| Crystal | Symmetry | experimental value | Method | Modulus of elasticity in shear [GPa] | Elastic modulus [GPa] |
|---|---|---|---|---|---|
| tetragonal silver gallium sulfide | - | shear modulus = 19 GPa, Young's modulus = 52 GPa | r²SCAN | 20 | 55 |
| TaTi2Mg6O5N4 | P-3m1, trigonal | - | r²SCAN | 146 | 353 |
| tungsten iron boride (WFe2B2) | P42/mnm, tetragonal | - | r²SCAN | 151 | 380 |
| magnesium polonide | F-43m, cubic | - | r2SCAN+rVV10 | 11 | 30 |
| AgPd2Al5O8(OH)2 | P2/m | - | r²SCAN | 81 | 209 |
| NaMgBrCl2 | Pnma | - | r²SCAN | 18 | 47 |
| KPS2 | Cc | - | r2SCAN+rVV10 | 10 | 26 |
| Cs4TeI2 | Cmmm, orthorhombic | - | r2SCAN+rVV10 | 3 | 7 |
| AlTl2Ge3SiBO12 | I-4, tetragonal | - | r²SCAN | 29 | 74 |
| AlGeSe | R-3m | - | r2SCAN+rVV10 | 23 | 57 |
| strontium zirconium oxide (Sr2ZrO4) | Pbca, orthorhombic | - | r²SCAN | 55 | 144 |
| molybdenum aluminum silicide (MoAlSi) | P3112, trigonal | - | PBEsol | 129 | 316 |
| silver antimonide (AgSb3) | R-3m, rhombohedral | - | r2SCAN+rVV10 | 26 | 70 |
| alpha-vanadyl sulfate | - | - | r2SCAN+U | 49.3 | 112 |
| BiGa3InNa3KSb15 | Pm, monoclinic | - | r2SCAN+rVV10 | 16 | 39 |
| Rh3Sn2Bi intermetallic | P-62m, hexagonal | - | r²SCAN | 45 | 120 |
| tantalum molybdenum nitride (TaMoN) | P4/nmm, tetragonal | - | PBEsol | 185 | 466 |
| CaPd2PtO6 | Cmmm | - | r²SCAN | 69 | 185 |
| NbNF | I41md | - | r²SCAN | 34 | 93 |
| NiZn2 | Cmcm | - | r²SCAN | 58 | 154 |
| rubidium ruthenium fluoride (Rb4RuF6) | R-3c, rhombohedral | - | r²SCAN | 17 | 43 |
| tin sulfide (Sn4S5) | I4/m, tetragonal | - | r²SCAN | 21 | 56 |
| Si4B3O11N | P-6 | - | r²SCAN | 29 | 70 |
| rubidium copper oxide (RbCu3O2) | P-3m1, trigonal | - | r²SCAN | 9 | 24 |